Simulation summary

Formula  Symmetry  Case  Functional  Remark  Mean electron effective mass [m_e]
Y2Zr2O7 pyrochlore  -  (001)-plane biaxial strain: -0.8%  PBEsol  -  0.70
Cu2PbTiSe4  #82  -  PBE  -  1.92
W4S7Se  #6  [010] axis strained uniaxially by +1%  PBE  doubtful  0.64
Hf2Ti3O10  #12  -  PBEsol  -  1.16
ScSn2TaO6  Amm2  -  PBE  -  0.39
Li5TaO5  C2/m  -  rSCAN  doubtful  0.96
HfSnS4  #164  -  PBE+D3(BJ)  -  0.45
InScO3  #12  -  WC  -  0.41